- CdPtCl₆ in P3̄1c, T/K = 300: r²SCAN+rVV10 v_median of heat carriers along the axis of smallest κ 1.0 km s⁻¹, median phonon lifetime (heat-carrying modes, minimum-κ direction) 17 ps
- orthorhombic perovskite sodium magnesium hydride, conduction electrons: HSE06 + SOC 600 K Seebeck coefficient when doped to 1e+18 carriers per cubic centimeter -541 μV K⁻¹, 600 K Seebeck coefficient when doped to 1e+19 carriers per cubic centimeter -348 μV K⁻¹, 600 K Seebeck coefficient when doped to 1e+20 carriers per cubic centimeter -185 μV K⁻¹, 600 K Seebeck coefficient when doped to 1e+21 carriers per cubic centimeter -107 μV K⁻¹
- K₂P₃ in Fmmm, conduction electrons: r²SCAN + SOC (remark: The undoped crystal's own electrons and holes change the coefficient by 10 μV/K or more up to 10¹⁸ per cm³ at 900 K, and the second set's often at heavier doping and lower temperature too. Those values hang on the gap, and on giving electrons and holes the same relaxation time. r2SCAN usually makes a gap too narrow. HSE06 gives these bands a gap of 1.28 eV) maximum S²σ/τ at room temperature 5.9 ×10¹⁰ W/(m K² s), maximum S²σ/τ at 600 K 18 ×10¹⁰ W/(m K² s), maximum S²σ/τ at 900 K 34 ×10¹⁰ W/(m K² s)
- SrVSi₂O₆ in C2/c: r²SCAN+U rms vibrational amplitude of strontium along a single axis at T = 0 K 0.040 Å, rms vibrational amplitude of vanadium along a single axis at T = 0 K 0.039 Å, rms vibrational amplitude of silicon along a single axis at T = 0 K 0.040 Å, rms vibrational amplitude of oxygen along a single axis at T = 0 K 0.055 Å
- La₃CoAlS₇ in P6₃: r2SCAN enthalpy of formation -1.9 eV per atom
- cubic Ca2Sn in Fm-3m: r2SCAN band center of the strongest IR absorption 148 cm⁻¹, highest infrared intensity among the vibrational modes 710 km/mol, ΣI_IR 710 km/mol, maximum polar-mode LO frequency ωLO 182 cm⁻¹
- Sn₂O(CO₃) in P2₁2₁2₁, O 1s core level, reference: IrO2, in space group 136: r2SCAN binding energy with respect to the top of the valence band 530.16 eV, shift in binding energy 0.16 eV, initial-state BE shift -1.72 eV, core-level shift due to final-state effects 1.88 eV
- Rb₂Al₂Sb₂O₇ in P3̄m1: r2SCAN enthalpy of formation -2.3 eV per atom
- SrCaP2 in P-62m, at 600 K: r²SCAN+rVV10 a-axis lattice thermal conductivity 2.7 W/(m K), phonon thermal conductivity along b 2.7 W/(m K), lattice thermal conductivity κl in the c direction 2.9 W/(m K)
- yttrium diselenide in P2₁/c: r²SCAN + SOC (remark: The undoped crystal's own electrons and holes change the coefficient by 10 μV/K or more up to 10¹⁹ per cm³ at 600 K and up to 10¹⁹ at 900 K, and the second set's often at heavier doping and lower temperature too. Those values hang on the gap, and on giving electrons and holes the same relaxation time. r2SCAN usually makes a gap too narrow. HSE06 gives these bands a gap of 0.54 eV) intrinsic carrier density at room temperature 9.7e+16 per cm³, intrinsic carrier density at 600 K 3.4e+18 per cm³, intrinsic carrier density at 900 K 1.4e+19 per cm³
- AuSiAs in C2, T/K = 300: r2SCAN a-axis lattice thermal conductivity 20 W/(m K), phonon thermal conductivity along b 29 W/(m K), lattice thermal conductivity κl in the c direction 31 W/(m K)
- FeGa₂(PO₄)₃ in C2: r²SCAN+U and HSE06 (remark: signs depend on the cell's orientation) piezoelectric stress coefficient e34 0.03 C/m2, piezoelectric stress coefficient e36 -0.02 C/m2